First-principles data

ZnBe2F6 in C2/c
functional: r²SCAN with spin–orbit coupling
energy separation of the spin-split valence bands: 0.00 meV
coefficient α of the SOC-induced valence-band spin splitting: 0.00 eV Å
conduction-band spin splitting: 0.00 meV
conduction band spin splitting parameter αc: 0.00 eV Å

CuGeIrS4 in Imma
functional: r²SCAN with spin–orbit coupling
energy separation of the spin-split valence bands: 0.00 meV
coefficient α of the SOC-induced valence-band spin splitting: 0.00 eV Å
conduction-band spin splitting: 0.00 meV
conduction band spin splitting parameter αc: 0.00 eV Å

Na3Br2Cl in Immm
functional: r²SCAN with spin–orbit coupling
energy separation of the spin-split valence bands: 0.00 meV
coefficient α of the SOC-induced valence-band spin splitting: 0.00 eV Å
conduction-band spin splitting: 0.00 meV
conduction band spin splitting parameter αc: 0.00 eV Å

Nb3SIBr3Cl3 in P3m1
functional: r²SCAN with spin–orbit coupling
energy separation of the spin-split valence bands: 16 meV
coefficient α of the SOC-induced valence-band spin splitting: 0.07 eV Å
conduction-band spin splitting: 0.00 meV

RbGa3P6O20 in C222_1
functional: r²SCAN with spin–orbit coupling
energy separation of the spin-split valence bands: 3 meV
conduction-band spin splitting: 0.00 meV

In2Se3 in I4_1md
functional: r²SCAN with spin–orbit coupling
energy separation of the spin-split valence bands: 0.00 meV
conduction-band spin splitting: 0.00 meV

Sc3AsO7 in C2221
functional: r²SCAN with spin–orbit coupling
energy separation of the spin-split valence bands: 0.00 meV
conduction-band spin splitting: 0.00 meV

C16H20ClNO2 in P-1
functional: r²SCAN with spin–orbit coupling
energy separation of the spin-split valence bands: 0.00 meV
coefficient α of the SOC-induced valence-band spin splitting: 0.00 eV Å
conduction-band spin splitting: 0.00 meV
conduction band spin splitting parameter αc: 0.00 eV Å

Pb2HgO2F2 in C2/m
functional: r²SCAN with spin–orbit coupling
energy separation of the spin-split valence bands: 0.00 meV
coefficient α of the SOC-induced valence-band spin splitting: 0.00 eV Å
conduction-band spin splitting: 0.00 meV
conduction band spin splitting parameter αc: 0.00 eV Å

HfNF in P2_1/c
functional: r²SCAN with spin–orbit coupling
energy separation of the spin-split valence bands: 0.00 meV
coefficient α of the SOC-induced valence-band spin splitting: 0.00 eV Å
conduction-band spin splitting: 0.00 meV
conduction band spin splitting parameter αc: 0.00 eV Å

C17H14FNO3 in P2_1
functional: r²SCAN with spin–orbit coupling
energy separation of the spin-split valence bands: 0.00 meV
conduction-band spin splitting: 0.00 meV

Na3Tl3CaBr8 in R-3m
functional: r²SCAN with spin–orbit coupling
energy separation of the spin-split valence bands: 0.00 meV
coefficient α of the SOC-induced valence-band spin splitting: 0.00 eV Å
conduction-band spin splitting: 0.00 meV
conduction band spin splitting parameter αc: 0.00 eV Å

LiBiCdF6 in P-31c
functional: r²SCAN with spin–orbit coupling
energy separation of the spin-split valence bands: 0.00 meV
coefficient α of the SOC-induced valence-band spin splitting: 0.00 eV Å
conduction-band spin splitting: 0.00 meV
conduction band spin splitting parameter αc: 0.00 eV Å

Rb2Tl2PbCl6 in C2/m
functional: r²SCAN with spin–orbit coupling
energy separation of the spin-split valence bands: 0.00 meV
coefficient α of the SOC-induced valence-band spin splitting: 0.00 eV Å
conduction-band spin splitting: 0.00 meV
conduction band spin splitting parameter αc: 0.00 eV Å

Ba3Sr(C2O4)4 in P1
functional: r²SCAN with spin–orbit coupling
energy separation of the spin-split valence bands: 3 meV
conduction-band spin splitting: 0.00 meV

TiSnS3 in Pnma
functional: r²SCAN with spin–orbit coupling
energy separation of the spin-split valence bands: 0.00 meV
coefficient α of the SOC-induced valence-band spin splitting: 0.00 eV Å
conduction-band spin splitting: 0.00 meV
conduction band spin splitting parameter αc: 0.00 eV Å